transition-state theory on HSE06-D3(BJ)//r2SCAN+rVV10 predicts that the etch step (*Ge)2GeF2 + HCl(g) → (*Ge)GeClF2 + *GeH (HCl breaking the Ge-Ge back bond; once the site has reacted with 1 HF) on Ge(111) with a monolayer of H (one on each outermost Ge atom) (lateral cell size: 1.25 nm²) (remark: r2SCAN+rVV10 missed its lab check on barriers) has a decadic logarithm of the barrier-crossing frequency per vacant site in s⁻¹ from the gas at 1 Torr and 25 °C of -21.1, a decadic logarithm of the barrier-crossing frequency per vacant site in s⁻¹ from the gas at 1 Torr and 250 °C of -10.8, a decadic logarithm of the barrier-crossing frequency per vacant site in s⁻¹ from the gas at 1 Torr and 600 °C of -5.2, a log10 of the forward rate constant (s⁻¹) at 25 °C, starting from the adsorbed reactant of -16.4, a log10 of the forward rate constant (s⁻¹) at 250 °C, starting from the adsorbed reactant of -4.2 and a log10 of the forward rate constant (s⁻¹) at 600 °C, starting from the adsorbed reactant of 2.4.
transition-state theory on RPBE//r2SCAN+rVV10 predicts that the reaction O-Si(NCO)3* + H2O → O-Si(NCO)2(OH)* + HNCO (co-reactant's ligand exchange; following O-H* + Si(NCO)4 → O-Si(NCO)3* + HNCO; the grafted Si is bonded to one O of the surface) on a-SiO$_{2}$ surface with an areal OH density of 4.1 × 10¹⁴ cm⁻² (computational cell spanning 1.45 nm^2) (remark: r2SCAN+rVV10 missed its lab check on barriers; a higher saddle may lie on the way; one patch of a glass that a learned potential made) has a log10 of the number of barrier crossings per second per free site from the gas at 1 Torr and 100 °C of -9.9, a log10 of the number of barrier crossings per second per free site from the gas at 1 Torr and 200 °C of -7.7, a log10 of the number of barrier crossings per second per free site from the gas at 1 Torr and 300 °C of -6.3 and a log10 of the number of barrier crossings per second per free site from the gas at 1 Torr and 400 °C of -5.2.
transition-state theory on HSE06-D3(BJ)//r2SCAN+rVV10 with a CCSD(T) cluster correction predicts that the etch step (*N)2(*NH)SiH + HCl(g) → (*N)(*NH)SiHCl + *NH (HCl breaking the Si-N back bond (to *N)) on β-Si$_{3}$N$_{4}$(0001) with 6.0 Si-H and 6.0 NH per nm² (lateral cell size: 1.50 nm²) (remark: r2SCAN+rVV10 missed its lab check on barriers) has a decadic logarithm of the barrier-crossing frequency per vacant site in s⁻¹ from the gas at 1 Torr and 25 °C of -17.7, a decadic logarithm of the barrier-crossing frequency per vacant site in s⁻¹ from the gas at 1 Torr and 250 °C of -9.1, a decadic logarithm of the barrier-crossing frequency per vacant site in s⁻¹ from the gas at 1 Torr and 600 °C of -4.4, a log10 of the forward rate constant (s⁻¹) at 25 °C, starting from the adsorbed reactant of -12.1, a log10 of the forward rate constant (s⁻¹) at 250 °C, starting from the adsorbed reactant of -1.8 and a log10 of the forward rate constant (s⁻¹) at 600 °C, starting from the adsorbed reactant of 3.7.
transition-state theory on RPBE//r2SCAN+rVV10 gives the reaction GeH3SiH3(g) + H* → GeH3* + SiH4(g) (exchange with a surface group; the molecule's Ge atom gives one of its own H atoms to the leaving group, and takes the surface's) at a surface Si atom on H-terminated Si(111) (computational cell spanning 1.15 nm^2) (remark: not checked against measurements) a log10 of the number of barrier crossings per second per free site from the gas at 1 Torr and 400 °C of -9.7, a log10 of the number of barrier crossings per second per free site from the gas at 1 Torr and 600 °C of -6.7, a log10 of the number of barrier crossings per second per free site from the gas at 1 Torr and 800 °C of -4.8 and a log10 of the number of barrier crossings per second per free site from the gas at 1 Torr and 1000 °C of -3.5.
transition-state theory on rev-vdW-DF2//r2SCAN+rVV10 gives the etch step H(g) → H (on its neighbour Si), with the surface's Si-Si parted (the first reaction of H• near the Si-Si back bond of (*GeCl)(*Si)2SiCl) on Si$_{0.5}$Ge$_{0.5}$(100) 2×1 with a single Cl bonded to each dimer atom (near the site: one Si atom starts bonded to Si at 2.36, Si at 2.36, Si at 2.39, Ge at 2.41 Å, 1.22 nm² cell) (remark: r2SCAN+rVV10 missed its lab check on barriers; another bond may react more easily; one random arrangement of the alloy; semilocal DFT tends to lower or remove radicals' barriers; the saddle may be that of another motion) a common logarithm of the reaction frequency per free site in s⁻¹ at 25 °C, gas supplied at 1 Torr of 5.7, a common logarithm of the reaction frequency per free site in s⁻¹ at 250 °C, gas supplied at 1 Torr of 5.5 and a common logarithm of the reaction frequency per free site in s⁻¹ at 600 °C, gas supplied at 1 Torr of 5.5.
transition-state theory on rev-vdW-DF2//r2SCAN+rVV10 predicts that the ligand transfer F* + GaCl3 → Cl* + GaFCl2, which hands Cl to a top Al atom (originally bonded to 2 O and 2 F) on fluorinated α-Al$_{2}$O$_{3}$ (0001) surface with an F coverage of 10.2 nm⁻² (in-plane supercell area: 1.37 nm2) (remark: r2SCAN+rVV10 missed its lab check on barriers; a higher saddle may lie on the way; the products lie above the transition state; the starting site has a lower form) has a common logarithm of the reaction frequency per free site in s⁻¹ at 150 °C, gas supplied at 1 Torr of 4.4, a common logarithm of the reaction frequency per free site in s⁻¹ at 250 °C, gas supplied at 1 Torr of 3.6, a common logarithm of the reaction frequency per free site in s⁻¹ at 350 °C, gas supplied at 1 Torr of 3.2, a base-10 logarithm of the forward rate constant in s⁻¹ at 150 °C, with the adsorbed state as the initial state of 6.5, a base-10 logarithm of the forward rate constant in s⁻¹ at 250 °C, with the adsorbed state as the initial state of 7.6 and a base-10 logarithm of the forward rate constant in s⁻¹ at 350 °C, with the adsorbed state as the initial state of 8.3.
transition-state theory on HSE06-D3(BJ)//r2SCAN+rVV10 gives the reaction Si2H6(g) + H* → SiH3* + SiH4(g) (exchange with a surface group; the molecule's Si atom bonds to the surface group's H atom, and the rest of the molecule stays on the surface) at a surface P atom on H-terminated GaP(001)-(2×2) (all dimers bearing one H, surface cell of 1.18 nm²) (remark: not checked against measurements) a log10 of the number of barrier crossings per second per free site from the gas at 1 Torr and 400 °C of -6.0, a log10 of the number of barrier crossings per second per free site from the gas at 1 Torr and 550 °C of -4.3, a log10 of the number of barrier crossings per second per free site from the gas at 1 Torr and 700 °C of -3.1, a log_10 k(400 °C) for barrier crossing by the adsorbed reactant (k in s⁻¹) of -0.4, a log_10 k(550 °C) for barrier crossing by the adsorbed reactant (k in s⁻¹) of 2.1 and a log_10 k(700 °C) for barrier crossing by the adsorbed reactant (k in s⁻¹) of 3.8.